DFT results

CdBe2Se3 [Fdd2], (010)-oriented surface by band alignment in G0W0 (on r2SCAN's bands) → ionisation energy by G0W0 at the most stable face 6.97 eV, electron affinity by G0W0 3.13 eV
Na2GeO3 [C2/m] by DFT (r2SCAN) → net magnetic moment 0.0 μB/atom
Cu3Sc2GaO6 [P6_322] by DFT (r2SCAN) → bulk modulus 156 GPa
Cs2Rb3Ti8O18 [Pm] by DFT (r2SCAN) (remark: the magnetic order is undecided) → net magnetic moment 0.0 μB/atom
Li2HgAl2S5 [C2] by DFT (r2SCAN) → calculated band gap 3.0 eV
Sr2CoTaO6 [Cm], (110) surface by DFT (r2SCAN) → surface energy 1.0 J/m2
Si24O48(O2) [I-4m2] by r2SCAN (on a learned potential's structures, which DFT didn't relax again where its forces were small, with any size correction from that potential's own relaxations) (remark: here with no correction for the supercell's size) → migration barrier for interstitial Cu along the easiest path 1.67 eV
LiAgZn4Al2O8 [P21/c], (001) surface by DFT (r2SCAN) → ionization energy 5.8 eV
Sc3RhS6 [C2/c] by r2SCAN+rVV10 → volume 20 Å³/atom
Nd3Si6N11 [P-42_1m] by hybrid DFT (HSE06) (remark: 4f levels left out) → calculated band gap 3.0 eV
delta-Ni2Si by DFT (r2SCAN) → shear modulus 72 GPa, Young's modulus 195 GPa; vs observed: Young's modulus 160.88 GPa
HfTi2CN2 [P3m1], (01-12) surface by BEEF-vdW, on RPBE's structures → adsorption energy of H by BEEF-vdW 0.08 eV